DFT results

Within DFT (r2SCAN), orthorhombic InS in Pnnm (T/K = 600) is found to have a lattice thermal conductivity within one 100 nm grain (a) of 1.0 W/(m K), a lattice thermal conductivity within one 100 nm grain (b) of 1.9 W/(m K) and a lattice thermal conductivity within one 100 nm grain (c) of 2.8 W/(m K).